Calculated properties

DFT-LDA run on 4-layer stack of BN in Ab Ca Ab Bc stacking, stacking written from the bottom layer up, anion sites capitalized (remark: not checked against measurements; the LDA lacks long-range dispersion) finished: interlayer binding energy E_b per interface = 10.30 meV/Å^2
DD-r2SCAN + one-dimensional multiphonon theory with HSE06 coupling run on monoclinic zirconia, Si substitutional on Zr, total magnetic moment 1 μB for q = -1 and 0 μB for q = -2 (remark: a lower electronic state was found; such values missed their lab check badly, and real capture can be far faster) finished: direct multiphonon-emission cross section for conduction-band electron capture at 300 K, q = -1 = 1.9e-16 cm²